First-principles data

Ca4CdO5 (C2/m, #12) was studied in a fit to the RPA's screening (on r²SCAN's bands), where its inverse screening length equals 1.44 Å⁻¹.
Within r2SCAN, the cubic perovskite KO3U (2 1 0) surface is found to have a surface energy σ of 1.12 J m-2.
OsY3 (Pnma, #62) was studied in r2SCAN, where its volume equals 26.9 Å3/atom.
hexahydroborite (Ca[B(OH)4]2·2H2O) was studied in r²SCAN+rVV10, where its elastic shear modulus equals 20 GPa and its Young's modulus (Y) equals 51 GPa.